DFT results

Formula & Symmetry & System & Functional & Remark & Result \\
\hline
HfZn$_{3}$Ga$_{3}$ & R-3m & -1.5% biaxial strain in the (0001) plane & r2SCAN+SOC & - & density of electronic states g(E) within roughly 0.2 eV on either side of the Fermi level 0.241 states/eV per atom; E$_{strain}$ 6.039 meV atom⁻¹; mean in-plane stress σ$_{∥}$ (positive = tensile) -3.791 GPa \\
CsRb$_{2}$CdF$_{5}$ & Immm & - & DFT-r2SCAN & doubtful & direction-averaged hole mass m$_{h}$ (harmonic mean) 1.970 m_e \\
Ge$_{6}$SnSe$_{8}$ & R-3 & +3.6% shear strain between [1-100] and [0001] & DFT (LDA) & - & calculated minimum direct energy gap 0.429 eV \\
La$_{2}$Rh$_{4}$CoBi$_{3}$ & P-4m2 & - & DFT-PBEsol & - & elastic Debye temperature θ$_{D}$ 196.5 K \\
Mn$_{2}$Rh$_{3}$Sb & P-3m1 & +3% biaxial strain in the (0001) plane, other dimensions held & DFT-r2SCAN & - & density of electronic states g(E) within roughly 0.2 eV on either side of the Fermi level 0.306 states/eV per atom; near-E$_{F}$ spin polarization 75.36 %; largest local magnetic moment (spin contribution) 4.086 μB; E$_{strain}$ 33.25 meV atom⁻¹; mean in-plane stress σ$_{∥}$ (positive = tensile) 10.93 GPa \\
Cu2AuSn & R3m & at 2.5 GPa & DFT-r2SCAN & - & density of electronic states g(E) within roughly 0.2 eV on either side of the Fermi level 0.222 states/eV per atom \\
Ti4CrMoNi2 & P4/mmm & - & DFT (LDA) & - & volume 13 Å³ per atom \\
ZnGaAlS$_{4}$ & I-4 & - & MACE-MPA-0 (machine-learned potential) & - & volume 22 Å³ per atom \\